[r2SCAN] Ce8Re13B12 [R-3m]: resistivity times mean free path along worst axis = 28.6 ×10⁻¹⁶ Ω m²
[r2SCAN] LaPt2 [P6/mmm]: resistivity times mean free path along worst axis = 20.8 ×10⁻¹⁶ Ω m², spin polarisation of current = 11 %
[r2SCAN] Au4In2Ge [P-1]: resistivity times mean free path along worst axis = 18.5 ×10⁻¹⁶ Ω m²
[r²SCAN+rVV10] La2SiAs [Cmcm]: resistivity times mean free path along worst axis = 62.3 ×10⁻¹⁶ Ω m²
[r2SCAN] CaAu2Al [R-3m]: resistivity times mean free path along worst axis = 25.2 ×10⁻¹⁶ Ω m²
[r2SCAN] Ti5Rh6Ga [Immm]: resistivity times mean free path along worst axis = 45.2 ×10⁻¹⁶ Ω m²
[r2SCAN] Mg2FePt9 [P4/mmm]: resistivity times mean free path along worst axis = 22.5 ×10⁻¹⁶ Ω m²
[r2SCAN] Mg8Cu2In [C2/m]: resistivity times mean free path along worst axis = 15.1 ×10⁻¹⁶ Ω m²